Calculated properties

formula; symmetry; case; functional; remark; result; lab value
SiCO4; Cmmm; at 20 GPa; LDA; doubtful; "lattice constant c 2.462 Å; mean distance to the nearest neighbour 1.625 Å; longest distance from O to its first shell of neighbours 1.669 Å"; -
SrS (strontium sulfide); Fm-3m; on the lattice of SrSe; GW (G0W0@PBEsol); -; calculated smallest direct gap 4.605 eV; unstrained SrS (NaCl type, Fm-3m): smallest direct gap = 4.83 eV (single crystal, 2 K, direct gap at X point)
Ga2AlSbAs2; I-4m2; -; PET-OMAD-S (machine-learned potential); -; formation energy -0.27 eV/atom; -
Cs2SnBr3I3; Fmm2; +2.4% biaxial strain in the (100) plane, other dimensions held; HSE06@PBE; -; calculated band gap 1.44 eV; unstrained Cs2SnBr3I3 (cubic, Fm-3m): band gap = 1.43 eV
NiSb; Fm-3m; -; PBE; -; calculated band gap 0.00 eV; -
Pt7Si4; Imm2; at 8 GPa; PBEsol; -; volume 14.1 Å³/atom; -
GeHf5N8; I-4; -; mBJ; -; calculated smallest direct gap 3.024 eV; -
ordered Ge0.625Si0.375; R3m; +1.5% uniaxial strain along [0001]; LAK; -; volume 22.9 Å³/atom; -